DFT results

Q: What does PBEsol+DMFT give for 1T-CrTe$_{2}$?
A: The long-time d-shell moment in the paramagnet (maximum over sites) is 3.193 μ_B and the maximum instantaneous local moment of a d shell is 3.447 μ_B.

Task: estimate the PBEsol+DMFT result for YNiCuZn (R3m).
Answer: long-time d-shell moment in the paramagnet (maximum over sites) 0.048 μ_B, maximum instantaneous local moment of a d shell 0.944 μ_B and quasiparticle mass renormalization 1.092